Computed values

r2SCAN predicts that interstitial H in amorphous InGaZnO4 of low density (4.75 g/cm³) (charge -1, as a hydroxyl whose O is bonded to In at 2.08 Å, In at 2.18 Å, with the next O 1.97 Å from H) (remark: a learned potential made the glass; this method's wavenumbers just missed their lab check) has a harmonic wavenumber of the O–H stretching mode of 3494 1/cm, an oxygen–hydrogen bond length of 0.977 Å and a net charge on H by Bader partitioning of 0.61 e.